the (0001) WPb<sub>2</sub> surface in P6<sub>2</sub>22, No. 180 (10.1 Å thick layer) was studied in GGA-PBEsol, where its WF equals 4.26 eV.
Within DFT-LDA, the (110) FeCu<sub>3</sub> surface in P4/mmm, No. 123 (3.6 Å thick layer) is found to have a magnetization M of 0.74 μB per atom.
Within PET-OMAD-S (machine-learned potential), Hf<sub>2</sub>Ti<sub>2</sub>C<sub>3</sub>N in R-3m, No. 166 (remark: without LO-TO splitting) is found to have a highest-frequency Γ mode without LO–TO splitting of 707 cm⁻¹.
A neutral Fe vacancy (V<sub>Fe</sub>) in NiFe in R-3m, No. 166 (supercell size: 32 atoms) was studied in GGA-PBEsol, where its mean outward displacement of first-shell atoms from the defect site equals -0.037 Å and its largest displacement of a host atom equals 0.050 Å.